{"formula": "h-boron nitride", "sg": "P63/mmc, #194", "case": "substitutional magnesium on the boron site neighboring antisite nitrogen on the boron sublattice, at the measured lattice, charge +2, spin 1/2, about C1 symmetry, nucleus: N with 2 B at 1.43 Å and 1 Mg at 1.97 Å, with the most spin", "xc": "HSE06 hybrid DFT", "¹⁴N isotropic hyperfine coupling constant [MHz]": 39.2, "¹⁴N anisotropic hyperfine constant b (A∥ = a + 2b) [MHz]": 33.2, "e²Qq/h (¹⁴N) [MHz]": 4.10, "electric field gradient asymmetry parameter": 0.45, "∫(ρ↑ − ρ↓) dV over the atom's Voronoi cell [electrons]": 0.650, "net s-electron spin within the atom's projector augmented-wave sphere [electrons]": 0.022}
{"formula": "non-crystalline In–Ga–Zn oxide with [In]:[Ga]:[Zn] = 4:1:1", "case": "In atom (bonded to 5 O; 3.57 Å from the defect) at an O vacancy with one H 3.5 Å away (charge -1; as H on metal; the missing O was bonded to 2 In and 1 Ga; the metals nearest to the vacant site are In at 1.7 Å, In at 1.8 Å, In at 2.1 Å, In at 3.0 Å and In at 3.6 Å)", "xc": "HSE06 on r²SCAN geometries", "remark": "such values missed their lab check, which had only other elements; a learned potential made the glass; it may ionize in a larger cell; metals trap two of the electrons, and in HSE06 such forms are almost never as stable as charge +1", "QCC C_Q for In-115 [MHz]": 218}
{"formula": "amorphous In-Zn oxide (In:Zn = 1:5)", "case": "O atom (bonded to 2 In and 1 Zn; 3.34 Å from the defect) at two interstitial H from a split H2 (charge 0; as one H on metal and a hydroxyl; the metals nearest to either H are Zn at 1.7 Å, Zn at 1.7 Å, Zn at 2.3 Å, Zn at 2.4 Å and Zn at 2.6 Å)", "xc": "LAK on r²SCAN geometries", "remark": "such values missed their lab check; a learned potential made the glass; the sign means little, as η is near 1", "oxygen-17 quadrupolar coupling C_Q [MHz]": -3.48}
{"formula": "elementary step RuCl4* → RuCl3* + Cl* on B-covered Ru(0001) with 23.6 preadsorbed B atoms per nm²", "case": "cell cross-section 1.02 nm^2", "xc": "optB88-vdW//rev-vdW-DF2", "remark": "the same calculation in rev-vdW-DF2 missed its lab check on clean surfaces' barriers; the layer has a lower arrangement that the search missed; the barrier may be far too high, as the path may not begin at the reactant's lowest pose; the layer rearranges into a higher form than its reference, and a lower one may exist; the search may have missed a lower arrangement of the layer", "apparent activation energy relative to the gas-phase reactant [eV]": -3.99, "change in transition-state energy from the clean surface, with both energies relative to the gas [eV]": 1.78}
{"formula": "C_O + H near the interface of amorphous Al2O3 on amorphous InGaZnO4", "case": "6.3 angstroms inside the InGaZnO4 (amorphous) from interface 2", "xc": "r2SCAN meta-GGA", "remark": "one site in one model; includes a wider rearrangement of the stack; an unsure charge correction; the passivant doesn't stay bonded at the defect; not checked against measurements", "energy required to remove the H atom to a free neutral atom at fixed defect charge +4 [eV]": 0.47}
{"formula": "Cu(100) (clean surface)", "case": "ordered monolayer of the thiol C6HF5S (R-SH → RS* + ½ H2, R = pentafluorophenyl), coverage 2.63 molecules nm⁻², 1 per surface cell", "xc": "rev-vdW-DF2", "remark": "not checked against measurements", "substrate workfunction (WF) before SAM deposition [eV]": 4.81}
{"formula": "(101) surface of α-cristobalite SiO2 with a single-silanol density of 4.9 nm⁻²", "case": "etch step (*O)SiF3 + HCl(g) + NH3(g) → *OH + NH3(g) + SiClF3(g) (HCl breaking the last Si-O back bond, with NH3 as the proton's relay; once the site has reacted with 2 HF), supercell cross-section 1.63 nm²", "xc": "rev-vdW-DF2//r²SCAN+rVV10", "remark": "r2SCAN+rVV10 missed its lab check on barriers; a higher saddle may lie on the way; the saddle covers only a later part of the step; the saddle covers only part of the step", "activation barrier in the backward direction from an intermediate [eV]": 0.47}
{"formula": "molybdenum", "sg": "Im-3m, #229", "case": "Cu-N pair (Cu on Mo's site and interstitial N), 108-site supercell, pair separation 1.92 Å, 4 common host neighbors, N coordinated by 5 Mo", "xc": "PBEsol on rescaled r²SCAN geometries", "remark": "not checked against measurements; the interaction reaches far, so further shells and periodic images may matter", "pair binding energy (positive when binding is favorable) [eV]": 0.786}
{"formula": "W", "sg": "Im-3m", "case": "ordered alloy with V on 1 of 16 W sites, neutral W15V cell of symmetry Pm-3m, in tension along [100], other stresses relaxed", "xc": "r2SCAN meta-GGA", "strain perpendicular to both the pulling direction and [010] at 1% axial extension [%]": -0.3, "strain perpendicular to both the pulling direction and [010] at 2.5% axial extension [%]": -0.6, "strain perpendicular to both the pulling direction and [010] at 5% axial extension [%]": -1.3, "strain perpendicular to both the pulling direction and [010] at 7.5% axial extension [%]": -2.0, "strain perpendicular to both the pulling direction and [010] at 10% axial extension [%]": -2.7, "strain perpendicular to both the pulling direction and [010] at 12.5% axial extension [%]": -3.5}
{"formula": "3C-SiC(001)-2×1 with the rest of the surface covered by H", "case": "reaction CH3* → CH3(g) (desorption of a radical) at a surface Si atom, neighbouring Si capped by H, 1.52 nm² simulation cell", "xc": "r²SCAN+rVV10", "remark": "not checked against measurements", "reaction energy for desorption [eV]": 3.41}
{"formula": "Pd_Si defect in the topmost plane of the Si-terminated (111) surface of CoSi2", "xc": "BEEF-vdW on rescaled rev-vdW-DF2 geometries", "remark": "the same calculation in rev-vdW-DF2 missed its lab check on pure metals; the thin clean slab is slightly more stable with its upper planes slid", "substitutional formation energy E_form (Pd supplied by solid palladium, Si removed to solid silicon) [eV]": 0.83, "ΔE_seg (this site minus the equivalent site at 6.1 Å depth) [eV]": -0.04}
{"formula": "amorphous GaZnO_x (Ga/Zn = 1/5)", "case": "O atom (bonded to 1 Ga and 2 Zn; 2.98 Å from the defect) at interstitial H (charge -1; as a hydroxyl; nearest metals Ga at 2.2 Å, Ga at 2.5 Å, Zn at 2.6 Å, Zn at 2.6 Å and Zn at 2.9 Å)", "xc": "r2SCAN meta-GGA", "remark": "not checked against measurements; a learned potential made the glass; it may ionize in a larger cell; metals trap two of the electrons, and in HSE06 such forms are almost never as stable as charge +1; without the cell's charged background, about 0.2 eV higher per unit of positive charge; with the core hole its sign may differ", "initial-state contribution to the O 1s binding energy shift from the average over O atoms in the defect-free film [eV]": -0.17, "initial-state O 1s core-level binding energy shift relative to the same atom in the defect-free structure [eV]": -0.04}